First-principles data

1. clean Ru(0001), H2O adsorbed on a full inhibitor layer of 1,3-dimethylimidazol-2-ylidene (bound by IMe → C5H7N2* + ½ H2; 3.8 per nm²), A = 1.57 nm², P = 10 Pa: transition-state theory on optB88-vdW//r2SCAN+rVV10 (remark: r2SCAN+rVV10 missed its lab check on layers' densities and losses; may be too slow, as its settled product isn't used) log10 θ_mol,eq (fractional, non-reactive) at 250 °C -6.7
2. bare TiN(100), bis(ethylcyclopentadienyl)ruthenium adsorbed on a full inhibitor layer of imidazole (bound by imidazole → C3H3N2* + ½ H2; 3.9 per nm²), 1.78 nm² cell, gas at 10 Pa: transition-state theory on optB88-vdW//r2SCAN+rVV10 (remark: not checked against measurements; with estimated vibrations) log10 θ_mol,eq (fractional, non-reactive) at 250 °C -4.3
3. molybdenum (110) surface with an ordered (2×1) oxygen adlayer in three-fold hollows at half-monolayer coverage, bis(ethylcyclopentadienyl)ruthenium adsorbed on a full inhibitor layer of butanethiol (bound by BuSH → C4H9S* + ½ H2; 5.0 per nm²), A = 1.82 nm², P = 10 Pa: transition-state theory on optB88-vdW//r2SCAN+rVV10 (remark: not checked against measurements; with estimated vibrations) log10 θ_mol,eq (fractional, non-reactive) at 250 °C -5.2
4. amorphous Si3N4 with 4.3 NH2 and 4.3 NH per nm², HfCl4 adsorbed on a full inhibitor layer of phenol (bound by phenol → C6H5O* + H*; 1.7 per nm²), 1.16 nm² cell, gas at 10 Pa: transition-state theory on ωB97M-V//r2SCAN+rVV10 (remark: not checked against measurements; one patch of a glass that a learned potential made; the slab has a lower form; with estimated vibrations) log10 θ_mol,eq (fractional, non-reactive) at 250 °C 0.0
5. amorphous InGaZnO4 surface bearing 6.9 OH groups per nm², bis(cyclopentadienyl)ruthenium adsorbed, A = 1.16 nm², P = 10 Pa: transition-state theory on ωB97M-V//r2SCAN+rVV10 (remark: not checked against measurements; one patch of a glass that a learned potential made; the slab has a lower form) log10 θ_mol,eq (fractional, non-reactive) at 250 °C -3.6
6. amorphous HfO2 surface bearing 6.7 OH groups per nm², tetrakis(ethylmethylamido)hafnium adsorbed on a full inhibitor layer of ethanol (bound by EtOH + OH* → C2H5O* + H2O; 5.9 per nm²), A = 1.19 nm², P = 10 Pa: transition-state theory on HSE06-D3(BJ)//r2SCAN+rVV10 (remark: not checked against measurements; crowded by its periodic images; one patch of a glass that a learned potential made; with estimated vibrations) log10 θ_mol,eq (fractional, non-reactive) at 250 °C -7.6
7. amorphous SiO2 with 4.1 OH per nm², carrying the product of O-H* + Ru(acac)2(CO)2 → O-Ru(acac)(CO)2* + Hacac, H2 adsorbed, A = 1.45 nm², P = 10 Pa: transition-state theory on ωB97M-V//r2SCAN+rVV10 (remark: not checked against measurements; one patch of a glass that a learned potential made; the precursor's own reaction is doubtful; the slab has a lower form) log10 θ_mol,eq (fractional, non-reactive) at 250 °C -3.8
8. clean Cu(111), bis(ethylcyclopentadienyl)ruthenium adsorbed on a full inhibitor layer of butanoic acid (bound by nPrCOOH → C4H7O2* + ½ H2; 6.1 per nm²), less one molecule per cell,, A = 1.48 nm², P = 10 Pa: transition-state theory on rev-vdW-DF2//r2SCAN+rVV10 (remark: not checked against measurements; the inhibitors move aside, over an unknown barrier; with estimated vibrations) log10 θ_mol,eq (fractional, non-reactive) at 250 °C -10.7